Relaxed structures from a DFT study of Ag on Pt's site at the 1/2⟨110⟩ edge dislocation in Pt (Fm-3m)

They can include metastable forms and reference structures, such as a clean host or a free molecule. Learned potentials proposed many of the starting structures, and made any amorphous part.

The defect in the dipole's cell (AgPt743), relaxed in PBEsol with the first 498 atoms held:
744
Lattice="43.3988 0 0 0.072 27.0599 2.4003 0 0 9.6012" pbc="T T T"
Pt 17.412 1.173 0.75
Pt 43.316 1.232 0.742
Pt 14.518 1.335 0.722
Pt 2.809 1.381 0.715
Pt 5.726 1.518 0.681
Pt 11.602 1.488 0.688
Pt 8.665 1.58 0.66
Pt 23.445 7.534 0.747
Pt 37.28 7.6 0.739
Pt 20.682 7.667 0.737
Pt 40.041 7.738 0.734
Pt 17.937 7.819 0.743
Pt 42.781 7.883 0.747
Pt 26.065 0.703 0.82
Pt 23.182 0.847 0.796
Pt 20.296 1.009 0.775
Pt 40.439 1.08 0.767
Pt 26.212 7.436 0.76
Pt 28.977 7.391 0.767
Pt 31.743 7.41 0.764
Pt 34.511 7.485 0.752
Pt 2.082 8.025 0.79
Pt 15.229 7.973 0.779
Pt 12.57 8.113 0.848
Pt 4.732 8.146 0.865
Pt 9.952 8.165 0.94
Pt 7.347 8.165 0.953
Pt 4.16 3.632 1.438
Pt 13.181 3.594 1.448
Pt 7.147 3.736 1.368
Pt 10.206 3.72 1.379
Pt 38.896 3.206 1.547
Pt 18.976 3.287 1.53
Pt 16.093 3.446 1.497
Pt 41.762 3.354 1.523
Pt 1.244 3.5 1.489
Pt 27.537 2.889 1.6
Pt 30.361 2.869 1.604
Pt 24.699 2.99 1.579
Pt 21.845 3.13 1.555
Pt 36.039 3.062 1.568
Pt 24.885 9.754 1.558
Pt 22.155 9.873 1.556
Pt 19.439 10.027 1.564
Pt 41.279 10.098 1.567
Pt 16.738 10.197 1.588
Pt 0.58 10.257 1.594
Pt 3.273 10.402 1.622
Pt 14.047 10.358 1.616
Pt 5.969 10.489 1.647
Pt 11.354 10.469 1.641
Pt 19.589 16.937 1.589
Pt 16.879 17.1 1.604
Pt 14.154 17.236 1.605
Pt 3.203 17.269 1.608
Pt 5.941 17.346 1.603
Pt 11.42 17.329 1.602
Pt 8.681 17.368 1.6
Pt 8.66 10.507 1.666
Pt 8.688 5.866 1.974
Pt 5.533 5.843 2.118
Pt 2.531 5.758 2.249
Pt 11.842 5.82 2.151
Pt 20.533 5.422 2.327
Pt 37.377 5.354 2.34
Pt 40.203 5.492 2.32
Pt 17.694 5.571 2.301
Pt 43.044 5.632 2.295
Pt 14.817 5.712 2.26
Pt 4.418 26.31 2.348
Pt 28.963 5.125 2.381
Pt 31.757 5.147 2.376
Pt 26.166 5.177 2.37
Pt 34.561 5.232 2.36
Pt 23.356 5.284 2.35
Pt 23.561 12.097 2.366
Pt 20.851 12.245 2.371
Pt 18.147 12.415 2.383
Pt 42.578 12.48 2.388
Pt 1.885 12.632 2.4
Pt 15.444 12.582 2.395
Pt 4.597 12.744 2.408
Pt 12.735 12.714 2.404
Pt 7.311 12.796 2.412
Pt 10.022 12.786 2.411
Pt 21.097 19.15 2.407
Pt 18.365 19.305 2.425
Pt 15.608 19.448 2.42
Pt 1.774 19.486 2.419
Pt 4.543 19.587 2.405
Pt 7.31 19.64 2.396
Pt 10.076 19.632 2.397
Pt 12.842 19.562 2.407
Pt 21.693 25.793 2.423
Pt 18.806 25.957 2.397
Pt 42.058 26.018 2.387
Pt 15.921 26.121 2.374
Pt 1.537 26.17 2.368
Pt 13.036 26.275 2.353
Pt 1.36 1.307 3.129
Pt 15.967 1.255 3.136
Pt 13.063 1.415 3.107
Pt 4.264 1.453 3.1
Pt 10.136 1.548 3.07
Pt 7.193 1.566 3.065
Pt 35.895 7.538 3.145
Pt 22.062 7.597 3.141
Pt 19.306 7.742 3.137
Pt 38.662 7.667 3.135
Pt 41.415 7.81 3.138
Pt 24.624 0.771 3.207
Pt 21.739 0.927 3.186
Pt 18.854 1.091 3.163
Pt 41.877 1.156 3.155
Pt 27.594 7.406 3.165
Pt 30.36 7.392 3.167
Pt 33.126 7.441 3.159
Pt 24.828 7.48 3.154
Pt 16.577 7.897 3.157
Pt 0.738 7.955 3.165
Pt 13.893 8.047 3.209
Pt 3.413 8.092 3.224
Pt 22.232 14.465 3.167
Pt 19.528 14.634 3.18
Pt 16.824 14.803 3.191
Pt 0.512 14.858 3.198
Pt 14.113 14.948 3.196
Pt 3.228 14.984 3.2
Pt 11.395 15.045 3.199
Pt 5.949 15.063 3.201
Pt 8.673 15.086 3.201
Pt 17.132 21.625 3.233
Pt 3.105 21.793 3.205
Pt 14.31 21.76 3.21
Pt 5.91 21.883 3.187
Pt 8.705 21.911 3.182
Pt 11.502 21.864 3.191
Pt 6.042 8.174 3.312
Pt 11.258 8.158 3.294
Pt 19.969 21.476 3.258
Pt 8.649 8.152 3.365
Pt 5.642 3.694 3.805
Pt 8.679 3.743 3.753
Pt 11.704 3.664 3.817
Pt 20.412 3.208 3.944
Pt 40.328 3.28 3.936
Pt 17.537 3.367 3.915
Pt 43.2 3.428 3.908
Pt 14.642 3.522 3.876
Pt 2.696 3.568 3.866
Pt 26.121 2.932 3.99
Pt 28.95 2.867 4.005
Pt 34.614 2.997 3.978
Pt 23.274 3.057 3.967
Pt 37.467 3.132 3.958
Pt 26.252 9.711 3.96
Pt 23.519 9.808 3.956
Pt 20.795 9.947 3.958
Pt 39.924 10.019 3.959
Pt 18.087 10.111 3.975
Pt 42.631 10.178 3.98
Pt 1.927 10.334 4.009
Pt 15.392 10.281 4.002
Pt 12.701 10.422 4.028
Pt 4.62 10.455 4.034
Pt 20.938 16.852 3.976
Pt 18.236 17.021 3.999
Pt 1.836 17.214 4.011
Pt 15.518 17.173 4.006
Pt 4.572 17.314 4.006
Pt 12.788 17.289 4.004
Pt 7.311 17.365 4.002
Pt 10.051 17.356 4.001
Pt 18.685 23.761 4.029
Pt 15.818 23.917 4.005
Pt 1.624 23.961 3.997
Pt 4.471 24.086 3.977
Pt 12.964 24.055 3.982
Pt 7.304 24.162 3.959
Pt 10.127 24.151 3.961
Pt 7.317 10.505 4.061
Pt 10.005 10.495 4.056
Pt 21.567 23.601 4.061
Pt 7.119 5.864 4.41
Pt 10.266 5.852 4.442
Pt 4.008 5.808 4.603
Pt 13.348 5.773 4.622
Pt 21.946 5.351 4.739
Pt 38.789 5.422 4.731
Pt 19.116 5.496 4.715
Pt 16.263 5.643 4.684
Pt 41.62 5.563 4.709
Pt 1.079 5.698 4.677
Pt 11.596 26.341 4.74
Pt 5.856 26.368 4.736
Pt 8.725 26.417 4.723
Pt 27.565 5.142 4.778
Pt 30.359 5.126 4.781
Pt 24.762 5.225 4.761
Pt 33.158 5.183 4.77
Pt 35.968 5.289 4.751
Pt 22.205 12.166 4.768
Pt 19.498 12.329 4.777
Pt 16.796 12.501 4.79
Pt 0.532 12.559 4.795
Pt 3.24 12.694 4.805
Pt 14.09 12.654 4.8
Pt 5.954 12.777 4.811
Pt 8.666 12.799 4.812
Pt 11.379 12.758 4.808
Pt 19.736 19.228 4.82
Pt 16.989 19.379 4.824
Pt 3.159 19.541 4.813
Pt 14.225 19.51 4.814
Pt 5.927 19.62 4.8
Pt 8.693 19.644 4.795
Pt 11.458 19.604 4.801
Pt 23.141 25.712 4.838
Pt 20.248 25.875 4.81
Pt 17.364 26.039 4.785
Pt 0.098 26.094 4.778
Pt 2.978 26.243 4.759
Pt 14.478 26.2 4.764
Pt 43.316 1.232 5.543
Pt 14.518 1.335 5.522
Pt 2.809 1.381 5.516
Pt 5.725 1.518 5.482
Pt 11.602 1.488 5.488
Pt 8.665 1.58 5.461
Pt 23.445 7.534 5.547
Pt 37.28 7.6 5.54
Pt 20.682 7.667 5.538
Pt 40.041 7.738 5.535
Pt 17.937 7.819 5.544
Pt 42.781 7.883 5.548
Pt 26.065 0.703 5.62
Pt 23.182 0.847 5.596
Pt 20.296 1.009 5.575
Pt 40.439 1.08 5.568
Pt 17.412 1.173 5.55
Pt 26.212 7.436 5.561
Pt 28.977 7.391 5.568
Pt 31.743 7.41 5.564
Pt 34.511 7.485 5.552
Pt 2.082 8.025 5.591
Pt 15.229 7.973 5.579
Pt 12.57 8.113 5.649
Pt 20.88 14.547 5.573
Pt 18.177 14.72 5.586
Pt 1.869 14.926 5.6
Pt 15.47 14.881 5.594
Pt 4.588 15.03 5.601
Pt 12.755 15.003 5.598
Pt 7.311 15.082 5.602
Pt 10.034 15.073 5.6
Pt 18.548 21.551 5.645
Pt 1.698 21.734 5.615
Pt 15.719 21.695 5.622
Pt 4.509 21.844 5.595
Pt 12.904 21.818 5.6
Pt 7.308 21.906 5.583
Pt 10.102 21.896 5.585
Pt 4.732 8.146 5.665
Pt 9.952 8.165 5.741
Pt 21.398 21.403 5.675
Pt 7.347 8.165 5.753
Pt 4.16 3.632 6.238
Pt 13.181 3.594 6.249
Pt 7.147 3.735 6.168
Pt 10.206 3.72 6.18
Pt 38.896 3.205 6.348
Pt 18.976 3.287 6.331
Pt 16.093 3.446 6.298
Pt 41.762 3.354 6.324
Pt 1.244 3.5 6.29
Pt 27.537 2.889 6.4
Pt 30.361 2.869 6.405
Pt 24.699 2.99 6.379
Pt 21.845 3.13 6.356
Pt 36.039 3.062 6.368
Pt 24.885 9.754 6.358
Pt 22.155 9.873 6.356
Pt 19.439 10.027 6.365
Pt 41.279 10.098 6.368
Pt 16.738 10.197 6.388
Pt 0.58 10.257 6.395
Pt 3.273 10.402 6.422
Pt 14.048 10.358 6.416
Pt 5.969 10.489 6.448
Pt 11.354 10.469 6.441
Pt 19.589 16.937 6.389
Pt 16.879 17.1 6.404
Pt 14.154 17.236 6.406
Pt 3.203 17.269 6.409
Pt 5.941 17.346 6.404
Pt 11.42 17.329 6.403
Pt 8.681 17.368 6.401
Pt 20.124 23.681 6.444
Pt 17.25 23.84 6.417
Pt 0.196 23.89 6.408
Pt 3.049 24.027 6.387
Pt 14.389 23.989 6.393
Pt 5.89 24.133 6.367
Pt 11.543 24.111 6.371
Pt 8.715 24.169 6.358
Pt 8.66 10.507 6.466
Pt 8.688 5.866 6.775
Pt 5.533 5.843 6.918
Pt 2.531 5.758 7.05
Pt 11.842 5.82 6.951
Pt 20.533 5.422 7.128
Pt 37.377 5.354 7.141
Pt 40.203 5.492 7.121
Pt 17.694 5.571 7.102
Pt 43.044 5.632 7.095
Pt 14.817 5.712 7.061
Pt 4.418 26.31 7.148
Pt 7.292 26.408 7.126
Pt 10.159 26.393 7.129
Pt 28.963 5.125 7.181
Pt 31.757 5.147 7.177
Pt 26.166 5.177 7.171
Pt 34.561 5.232 7.161
Pt 23.356 5.284 7.151
Pt 23.561 12.097 7.166
Pt 20.851 12.245 7.172
Pt 18.147 12.415 7.183
Pt 42.578 12.48 7.188
Pt 1.885 12.632 7.2
Pt 15.444 12.582 7.196
Pt 4.597 12.744 7.208
Pt 12.735 12.714 7.205
Pt 7.311 12.796 7.213
Pt 10.022 12.786 7.211
Pt 21.097 19.15 7.208
Pt 18.365 19.305 7.225
Pt 15.608 19.448 7.22
Pt 1.774 19.486 7.22
Pt 4.543 19.587 7.206
Pt 7.31 19.64 7.197
Pt 10.076 19.632 7.197
Pt 12.842 19.562 7.208
Pt 21.693 25.793 7.224
Pt 18.806 25.957 7.197
Pt 42.058 26.018 7.188
Pt 15.921 26.121 7.175
Pt 1.537 26.17 7.169
Pt 13.036 26.275 7.153
Pt 1.36 1.307 7.93
Pt 15.967 1.255 7.937
Pt 13.063 1.415 7.907
Pt 4.264 1.453 7.901
Pt 10.136 1.548 7.87
Pt 7.193 1.566 7.866
Pt 35.895 7.538 7.946
Pt 22.062 7.597 7.942
Pt 19.306 7.742 7.938
Pt 38.662 7.667 7.936
Pt 41.415 7.81 7.938
Pt 24.624 0.771 8.008
Pt 21.739 0.927 7.986
Pt 18.854 1.091 7.963
Pt 41.877 1.156 7.956
Pt 27.594 7.406 7.965
Pt 30.36 7.392 7.967
Pt 33.126 7.441 7.959
Pt 24.828 7.48 7.954
Pt 16.577 7.897 7.957
Pt 0.738 7.955 7.966
Pt 13.893 8.047 8.01
Pt 3.413 8.092 8.025
Pt 22.232 14.465 7.968
Pt 19.528 14.634 7.98
Pt 16.824 14.803 7.991
Pt 0.512 14.858 7.998
Pt 14.113 14.948 7.997
Pt 3.228 14.984 8.001
Pt 11.395 15.045 7.999
Pt 5.949 15.063 8.002
Pt 8.673 15.086 8.002
Pt 17.132 21.625 8.033
Pt 3.105 21.793 8.005
Pt 14.31 21.76 8.011
Pt 5.91 21.883 7.988
Pt 8.705 21.911 7.982
Pt 11.502 21.864 7.991
Pt 6.042 8.174 8.112
Pt 11.258 8.158 8.095
Pt 19.969 21.476 8.059
Pt 8.649 8.152 8.166
Pt 5.642 3.694 8.605
Pt 8.679 3.743 8.554
Pt 11.704 3.664 8.617
Pt 20.412 3.208 8.744
Pt 40.328 3.28 8.737
Pt 17.537 3.367 8.716
Pt 43.2 3.428 8.709
Pt 14.642 3.523 8.676
Pt 2.696 3.568 8.667
Pt 26.121 2.932 8.791
Pt 28.95 2.867 8.806
Pt 34.614 2.997 8.779
Pt 23.274 3.057 8.768
Pt 37.467 3.132 8.758
Pt 26.252 9.711 8.76
Pt 23.519 9.808 8.757
Pt 20.795 9.947 8.759
Pt 39.924 10.019 8.759
Pt 18.087 10.111 8.775
Pt 42.631 10.178 8.78
Pt 1.927 10.334 8.809
Pt 15.392 10.281 8.803
Pt 12.701 10.422 8.828
Pt 4.62 10.455 8.834
Pt 20.938 16.852 8.777
Pt 18.236 17.021 8.799
Pt 1.836 17.214 8.811
Pt 15.518 17.173 8.807
Pt 4.572 17.314 8.806
Pt 12.788 17.289 8.805
Pt 7.311 17.365 8.802
Pt 10.051 17.356 8.802
Pt 18.685 23.761 8.83
Pt 15.818 23.917 8.805
Pt 1.624 23.961 8.798
Pt 4.471 24.086 8.777
Pt 12.964 24.055 8.782
Pt 7.304 24.162 8.76
Pt 10.127 24.151 8.762
Pt 7.317 10.505 8.862
Pt 10.005 10.495 8.857
Pt 21.567 23.601 8.862
Pt 7.119 5.864 9.211
Pt 10.266 5.852 9.242
Pt 4.008 5.808 9.403
Pt 13.348 5.773 9.423
Pt 21.946 5.351 9.539
Pt 38.789 5.422 9.531
Pt 19.116 5.496 9.516
Pt 16.263 5.643 9.485
Pt 41.62 5.563 9.51
Pt 1.079 5.698 9.477
Pt 11.596 26.341 9.541
Pt 5.856 26.368 9.536
Pt 8.725 26.417 9.523
Pt 27.565 5.142 9.578
Pt 30.359 5.126 9.581
Pt 24.762 5.225 9.562
Pt 33.158 5.183 9.57
Pt 35.968 5.289 9.551
Pt 22.205 12.166 9.569
Pt 19.498 12.329 9.577
Pt 16.796 12.501 9.59
Pt 0.532 12.559 9.595
Pt 3.24 12.694 9.605
Pt 14.09 12.654 9.601
Pt 5.954 12.777 9.611
Pt 8.666 12.799 9.613
Pt 11.379 12.758 9.609
Pt 19.736 19.228 9.62
Pt 16.989 19.379 9.625
Pt 3.159 19.541 9.613
Pt 14.225 19.51 9.614
Pt 5.927 19.62 9.6
Pt 8.693 19.644 9.596
Pt 11.458 19.604 9.602
Pt 23.141 25.712 9.638
Pt 20.248 25.875 9.61
Pt 17.364 26.039 9.586
Pt 0.098 26.094 9.578
Pt 2.978 26.243 9.559
Pt 14.478 26.2 9.565
Pt 20.88 14.547 10.374
Pt 18.177 14.72 10.386
Pt 1.869 14.926 10.4
Pt 15.47 14.881 10.395
Pt 4.588 15.03 10.401
Pt 12.755 15.003 10.398
Pt 7.311 15.082 10.402
Pt 10.034 15.073 10.401
Pt 18.548 21.551 10.445
Pt 1.698 21.734 10.415
Pt 15.719 21.695 10.422
Pt 4.509 21.844 10.396
Pt 12.904 21.818 10.4
Pt 7.308 21.906 10.383
Pt 10.102 21.896 10.385
Pt 21.398 21.403 10.475
Pt 20.124 23.681 11.244
Pt 17.25 23.84 11.217
Pt 0.196 23.89 11.208
Pt 3.049 24.027 11.188
Pt 14.389 23.989 11.194
Pt 5.89 24.133 11.167
Pt 11.543 24.111 11.171
Pt 8.715 24.169 11.158
Pt 7.292 26.408 11.927
Pt 10.159 26.393 11.93
Pt 28.932 0.623 0.838
Pt 31.805 0.661 0.828
Pt 34.686 0.78 0.809
Pt 37.563 0.925 0.789
Pt 27.672 16.545 1.501
Pt 30.364 16.538 1.49
Pt 24.975 16.622 1.531
Pt 33.058 16.579 1.522
Pt 35.748 16.689 1.55
Pt 33.193 2.941 1.588
Pt 27.621 9.682 1.561
Pt 30.36 9.669 1.561
Pt 33.099 9.715 1.557
Pt 35.836 9.81 1.553
Pt 38.565 9.943 1.553
Pt 22.284 16.767 1.56
Pt 38.446 16.84 1.58
Pt 41.151 17.002 1.603
Pt 0.472 17.149 1.611
Pt 29.039 18.884 2.183
Pt 26.424 18.884 2.267
Pt 31.645 18.854 2.254
Pt 34.278 18.934 2.335
Pt 26.279 11.997 2.362
Pt 29.001 11.953 2.359
Pt 31.724 11.969 2.36
Pt 34.446 12.04 2.361
Pt 37.163 12.164 2.364
Pt 39.872 12.318 2.373
Pt 23.784 18.999 2.355
Pt 36.943 19.063 2.395
Pt 39.661 19.212 2.428
Pt 42.409 19.357 2.43
Pt 36.306 25.714 2.443
Pt 39.184 25.863 2.412
Pt 27.514 25.495 2.49
Pt 30.453 25.477 2.496
Pt 24.594 25.631 2.452
Pt 33.396 25.575 2.47
Pt 30.366 14.24 3.145
Pt 27.654 14.255 3.148
Pt 27.5 0.65 3.232
Pt 30.369 0.627 3.236
Pt 33.246 0.715 3.217
Pt 36.125 0.851 3.2
Pt 39.002 1.004 3.179
Pt 24.941 14.33 3.156
Pt 33.079 14.276 3.158
Pt 35.789 14.39 3.161
Pt 38.496 14.54 3.173
Pt 41.202 14.702 3.187
Pt 40.858 21.531 3.249
Pt 0.288 21.67 3.226
Pt 22.843 21.333 3.297
Pt 35.119 21.266 3.337
Pt 38.01 21.387 3.278
Pt 25.809 21.22 3.398
Pt 32.102 21.19 3.468
Pt 28.955 21.17 3.566
Pt 29.017 16.532 3.891
Pt 31.71 16.54 3.906
Pt 26.323 16.573 3.918
Pt 34.405 16.62 3.936
Pt 23.629 16.688 3.946
Pt 31.776 2.897 3.998
Pt 28.99 9.667 3.961
Pt 31.73 9.684 3.959
Pt 34.469 9.755 3.954
Pt 37.202 9.872 3.951
Pt 37.099 16.759 3.967
Pt 39.797 16.922 3.994
Pt 42.509 17.079 4.009
Pt 39.295 23.665 4.048
Pt 42.163 23.816 4.019
Pt 33.497 23.393 4.137
Pt 24.477 23.45 4.108
Pt 36.417 23.519 4.093
Pt 27.446 23.32 4.176
Pt 30.492 23.309 4.188
Pt 27.726 18.872 4.617
Pt 30.326 18.868 4.6
Pt 25.107 18.93 4.714
Pt 32.954 18.88 4.682
Pt 24.919 12.04 4.764
Pt 27.64 11.967 4.76
Pt 30.363 11.951 4.76
Pt 33.085 11.995 4.763
Pt 35.805 12.095 4.763
Pt 38.519 12.238 4.767
Pt 41.226 12.399 4.78
Pt 35.613 18.99 4.763
Pt 22.446 19.074 4.786
Pt 38.298 19.138 4.819
Pt 41.03 19.286 4.831
Pt 0.39 19.425 4.826
Pt 37.747 25.788 4.831
Pt 40.621 25.94 4.8
Pt 28.985 25.464 4.9
Pt 31.932 25.515 4.879
Pt 26.053 25.556 4.871
Pt 34.854 25.639 4.857
Pt 29.008 14.237 5.545
Pt 28.934 0.623 5.639
Pt 31.807 0.663 5.628
Pt 34.684 0.779 5.608
Pt 37.563 0.925 5.59
Pt 26.297 14.284 5.552
Pt 31.721 14.253 5.551
Pt 34.435 14.328 5.559
Pt 23.585 14.391 5.562
Pt 37.145 14.458 5.567
Pt 39.849 14.62 5.581
Pt 42.556 14.782 5.594
Pt 42.273 21.602 5.638
Pt 24.312 21.271 5.734
Pt 36.564 21.322 5.71
Pt 39.435 21.46 5.666
Pt 33.619 21.215 5.794
Pt 27.389 21.188 5.908
Pt 30.526 21.176 5.933
Pt 27.673 16.544 6.304
Pt 30.362 16.529 6.297
Pt 24.975 16.621 6.332
Pt 33.055 16.575 6.326
Pt 33.193 2.941 6.389
Pt 27.621 9.683 6.361
Pt 30.36 9.666 6.361
Pt 33.1 9.714 6.357
Pt 35.836 9.807 6.353
Pt 38.565 9.943 6.354
Pt 35.752 16.679 6.355
Pt 22.284 16.766 6.361
Pt 38.446 16.841 6.383
Pt 41.151 17.002 6.404
Pt 0.471 17.15 6.412
Pt 40.73 23.741 6.433
Pt 25.954 23.379 6.539
Pt 32.002 23.354 6.549
Pt 34.951 23.447 6.517
Pt 23.018 23.523 6.482
Pt 37.852 23.589 6.469
Pt 28.973 23.3 6.602
Pt 29.035 18.882 6.99
Pt 31.643 18.87 7.023
Pt 26.422 18.883 7.065
Pt 34.275 18.916 7.108
Pt 29 11.947 7.159
Pt 26.278 11.996 7.162
Pt 31.724 11.965 7.161
Pt 34.445 12.039 7.163
Pt 37.165 12.156 7.163
Pt 39.873 12.317 7.173
Pt 23.784 18.999 7.155
Pt 36.938 19.063 7.202
Pt 39.658 19.212 7.227
Pt 42.408 19.357 7.23
Pt 36.297 25.71 7.243
Pt 39.182 25.863 7.215
Pt 27.519 25.495 7.29
Pt 30.459 25.476 7.297
Pt 24.595 25.631 7.253
Pt 33.393 25.572 7.27
Pt 30.36 14.227 7.944
Pt 27.652 14.252 7.948
Pt 30.368 0.629 8.037
Pt 27.498 0.651 8.032
Pt 33.246 0.717 8.019
Pt 36.124 0.851 7.999
Pt 39.001 1.001 7.979
Pt 24.94 14.33 7.957
Pt 33.077 14.288 7.954
Pt 35.795 14.374 7.959
Pt 38.498 14.537 7.974
Pt 41.202 14.702 7.988
Pt 40.858 21.53 8.05
Pt 0.288 21.67 8.026
Pt 22.843 21.333 8.096
Pt 38.001 21.386 8.083
Pt 25.816 21.221 8.199
Pt 35.07 21.252 8.154
Pt 32.033 21.221 8.257
Pt 28.977 21.171 8.378
Pt 29.021 16.528 8.692
Pt 31.709 16.543 8.706
Pt 26.324 16.571 8.717
Pt 34.403 16.618 8.737
Pt 23.629 16.688 8.746
Pt 31.775 2.897 8.799
Pt 28.99 9.666 8.763
Pt 31.73 9.684 8.761
Pt 34.468 9.757 8.756
Pt 37.202 9.871 8.753
Pt 37.096 16.756 8.767
Pt 39.798 16.921 8.794
Pt 42.51 17.078 8.809
Pt 39.292 23.663 8.845
Pt 42.164 23.816 8.819
Pt 24.478 23.45 8.908
Pt 33.479 23.39 8.941
Pt 36.401 23.512 8.885
Pt 27.45 23.321 8.975
Pt 30.484 23.323 9.007
Pt 27.723 18.872 9.418
Pt 30.331 18.866 9.394
Pt 25.111 18.931 9.514
Ag 32.961 18.917 9.479
Pt 24.919 12.04 9.565
Pt 27.64 11.966 9.561
Pt 30.363 11.951 9.562
Pt 33.085 12.002 9.562
Pt 35.804 12.095 9.565
Pt 38.518 12.237 9.568
Pt 41.225 12.399 9.581
Pt 35.613 18.981 9.569
Pt 22.452 19.074 9.586
Pt 38.307 19.136 9.619
Pt 41.032 19.286 9.632
Pt 0.388 19.424 9.626
Pt 37.74 25.784 9.627
Pt 40.619 25.939 9.6
Pt 28.981 25.469 9.704
Pt 31.931 25.519 9.686
Pt 26.053 25.556 9.671
Pt 34.848 25.64 9.654
Pt 29.01 14.24 10.347
Pt 31.722 14.261 10.349
Pt 26.297 14.284 10.353
Pt 34.433 14.335 10.358
Pt 23.586 14.391 10.362
Pt 37.142 14.46 10.367
Pt 39.849 14.62 10.381
Pt 42.556 14.782 10.395
Pt 42.275 21.602 10.438
Pt 24.308 21.27 10.531
Pt 36.558 21.319 10.499
Pt 39.436 21.459 10.463
Pt 33.608 21.258 10.627
Pt 27.38 21.188 10.702
Pt 30.551 21.165 10.75
Pt 40.73 23.74 11.231
Pt 25.951 23.378 11.339
Pt 23.017 23.523 11.282
Pt 34.973 23.47 11.318
Pt 37.857 23.587 11.263
Pt 28.968 23.294 11.404
Pt 31.994 23.355 11.375
